Calculated properties

- SrPtPb (Pnma): r²SCAN density 10.51 g/cm³, energy above competing phases -28 meV/atom, states at Fermi level 0.42 per eV per atom
- SrBiO2Br (#63): r²SCAN density 6.38 g/cm³, energy above competing phases -75 meV/atom, cohesive energy 4.36 eV/atom
- CaMoN2 (#194): r²SCAN density 6.07 g/cm³, energy above competing phases -103 meV/atom, cohesive energy 5.41 eV/atom
- CeNd2TiO7 (#36): r²SCAN density 6.50 g/cm³, energy above competing phases 51 meV/atom
- wurtz-kesterite Li2ZnSnS4: r2SCAN+rVV10 density 3.21 g/cm³, energy above competing phases -5 meV/atom, cohesive energy 3.64 eV/atom [lab value: Li2ZnSnS4 (phase not stated): density 3.173 g/cm³ (calculated from X-ray cell)]
- CoP2 (cobalt diphosphide) (#205): r²SCAN density 5.06 g/cm³, energy above competing phases 253 meV/atom, cohesive energy 4.10 eV/atom, states at Fermi level 0.96 per eV per atom [lab value: CoP2 (monoclinic, P21/c): density 5.08 g/cm³ (300 K)]
- NaHgPb (P-6m2): r²SCAN density 8.67 g/cm³, cohesive energy 1.65 eV/atom, states at Fermi level 0.377 per eV per atom
- Ca3YTe4 (#221): LDA density 5.17 g/cm³, states at Fermi level 0.22 per eV per atom
- SrS2 (strontium disulfide) (#127): r²SCAN density 3.45 g/cm³, energy above competing phases 67 meV/atom
- RuBeSi (I4mm): r²SCAN density 6.88 g/cm³, energy above competing phases 55 meV/atom, cohesive energy 5.51 eV/atom, states at Fermi level 0.01 per eV per atom
- CsPd2Bi2 (I4/mmm): r2SCAN+rVV10 density 8.41 g/cm³, energy above competing phases 73 meV/atom, cohesive energy 3.28 eV/atom, states at Fermi level 0.57 per eV per atom
- SbSCl (Pm): r2SCAN+D4 density 3.62 g/cm³, energy above competing phases 78 meV/atom